Computed values

r2SCAN with spin–orbit coupling predicts that MgFeCo2C (C2/m) has an iron orbital moment m_orb for the [0.16 0 1] spin direction of 0.076 μ_B, a cobalt orbital moment m_orb for the [0.16 0 1] spin direction of 0.054 μ_B, an iron orbital moment m_orb for the [1 0 −0.24] spin direction of 0.043 μ_B and a cobalt orbital moment m_orb for the [1 0 −0.24] spin direction of 0.061 μ_B. r2SCAN with spin–orbit coupling gives MnSiB (P21/m) a manganese orbital moment m_orb for the [0.49 0 1] spin direction of 0.003 μ_B. r2SCAN with spin–orbit coupling gives SrCa2MnCl8 (P2/m) a Mn orbital moment for magnetization along [104] of 0.004 μ_B and a manganese orbital moment m_orb for the [1 0 −0.23] spin direction of 0.004 μ_B. r2SCAN with spin–orbit coupling gives FeRh4AgGa2 (P4/mmm) a mL(Fe) with spins along the c direction of 0.059 μ_B, a mL(Rh) with spins along the c direction of 0.020 μ_B, a mL(Fe) with spins along the a direction of 0.053 μ_B and a mL(Rh) with spins along the a direction of 0.026 μ_B. r2SCAN with spin–orbit coupling gives Ta2Co3Au2 (R-3m) a mL(Au) with spins along the c direction of 0.014 μ_B. r2SCAN with spin–orbit coupling gives NbNi3Pt4 (I4/mmm) a Nb orbital moment for magnetization along [1 −1 0] of 0.001 μ_B and a mL(Nb) with spins along the c direction of 0.003 μ_B. r2SCAN with spin–orbit coupling predicts that MnTiN2 (I41/amd) has a mL(Mn) with spins along the c direction of -0.007 μ_B and a mL(Mn) with spins along the a direction of 0.000 μ_B. r2SCAN with spin–orbit coupling gives CaMg2VF8 (Cmmm) a mL(V) with spins along the c direction of -0.027 μ_B. r2SCAN with spin–orbit coupling predicts that Mn2FeB2 (Cmmm) has a mL(Mn) with spins along the a direction of 0.012 μ_B, a mL(Fe) with spins along the a direction of 0.052 μ_B, a mL(Mn) with spins along the c direction of 0.015 μ_B and a mL(Fe) with spins along the c direction of 0.048 μ_B. r2SCAN with spin–orbit coupling predicts that ScMnSi (P4/nmm) has a mL(Mn) with spins along the c direction of 0.012 μ_B and a mL(Mn) with spins along the a direction of 0.018 μ_B. r2SCAN with spin–orbit coupling predicts that V2Co3Rh3 (Pmmm) has a m_orb(V) for M ∥ b of -0.019 μ_B. r2SCAN with spin–orbit coupling gives Na2CuMnO4 (P2/m) a manganese orbital moment m_orb for the [−0.59 0 1] spin direction of -0.017 μ_B and a manganese orbital moment m_orb for the [1 0 0.81] spin direction of -0.003 μ_B. r2SCAN with spin–orbit coupling gives VMnSi4 (C2/m) a manganese orbital moment m_orb for the [0.16 0 1] spin direction of 0.005 μ_B and a m_orb(Mn) for M ∥ b of 0.009 μ_B. r2SCAN with spin–orbit coupling gives MnSn3 (Cmce) a m_orb(Mn) for M ∥ b of 0.029 μ_B and a mL(Mn) with spins along the c direction of 0.025 μ_B. r2SCAN with spin–orbit coupling predicts that Mg7Mn (P-6m2) has a mL(Mn) with spins along the c direction of 0.017 μ_B and a mL(Mn) with spins along the a direction of 0.014 μ_B. r2SCAN with spin–orbit coupling predicts that MoFeCoNi (I-4m2) has a mL(Ni) with spins along the a direction of 0.015 μ_B. r2SCAN with spin–orbit coupling predicts that KLiMnN2 (C2/m) has a m_orb(Mn) for M ∥ b of -0.007 μ_B and a manganese orbital moment m_orb for the [0.47 0 1] spin direction of -0.008 μ_B. r2SCAN with spin–orbit coupling gives YMn6Ga2Sn4 (P6/mmm) a mL(Mn) with spins along the c direction of 0.012 μ_B, a mL(Ga) with spins along the c direction of 0.000 μ_B, a mL(Y) with spins along the a direction of -0.013 μ_B, a mL(Mn) with spins along the a direction of 0.015 μ_B and a mL(Ga) with spins along the a direction of -0.003 μ_B. r2SCAN with spin–orbit coupling predicts that NiPt3Zn2 (P4/mmm) has a mL(Ni) with spins along the c direction of -0.001 μ_B and a mL(Ni) with spins along the a direction of 0.045 μ_B. r2SCAN with spin–orbit coupling gives Sc6MnGa2 (P-62m) a mL(Mn) with spins along the c direction of 0.012 μ_B and a mL(Mn) with spins along the a direction of 0.016 μ_B. r2SCAN with spin–orbit coupling predicts that V2Ni3Rh4 (C2/m) has a vanadium orbital moment m_orb for the [0.55 0 1] spin direction of -0.006 μ_B. r2SCAN with spin–orbit coupling gives NaMnVCl6 (P-31c) a mL(Mn) with spins along the c direction of 0.005 μ_B and a Mn orbital moment for magnetization along [1 −1 0] of 0.004 μ_B. r2SCAN with spin–orbit coupling predicts that NiRhIrPt (P4mm) has a mL(Ni) with spins along the c direction of 0.031 μ_B, a Ni orbital moment for magnetization along [110] of 0.013 μ_B and a Rh orbital moment for magnetization along [110] of 0.020 μ_B. r2SCAN with spin–orbit coupling gives CaCo3P2 (C2/m) a calcium orbital moment m_orb for the [−0.77 0 1] spin direction of -0.002 μ_B and a calcium orbital moment m_orb for the [0.39 0 1] spin direction of -0.002 μ_B.